Compound & Space group & System & Method & Remark & Result \\
\hline
α-cristobalite SiO2(101) with 4.9 single silanols per nm² & - & surface O atom (bonded to Si, and to Hf of the adsorbate; 0.3 Å below the adsorbate-free surface's top heavy atom) beside the adsorbed product of the step O-Hf(NEtMe)3* + H2S → O-Hf(NEtMe)2(SH)* + HNEtMe (earlier: Hf(NEtMe)4 binds at O-H and loses NEtMe as HNEtMe), coverage 0.61 per nm² & r2SCAN+rVV10 & the product may have lower forms & d_O-Si 1.59 Å; bond length between surface O and adsorbate Hf 1.98 Å \\
β-Si3N4(0001) with 6.0 OH and 6.0 NH per nm² & - & surface O atom (bonded to Si, and to Ti of the adsorbate; accepting an H bond from N; 0.1 Å above the adsorbate-free surface's top heavy atom) beside reacted Ti(NMe2)4 (turned into C8H25N4Ti (with H from the slab, on O)), coverage 0.67 per nm² & r2SCAN+rVV10 & the surface is metastable, as it has a lower form; other products may be lower & d_O-Si 1.60 Å; bond length between surface O and adsorbate Ti 2.10 Å; accepted H-bond length (H···acceptor, N donor) 1.84 Å \\
zinc blende SiGe & F-43m & oxygen interstitial paired with an oxygen interstitial, an ordered alloy, charge 0, Cs symmetry & PBEsol at r2SCAN's lattice & - & minimum O-Si bond distance at the defect in the 64-site cell with one k-point 1.632 Å; O–Si bond length (2nd shortest at the defect, 64-site supercell, single k-point) 1.636 Å \\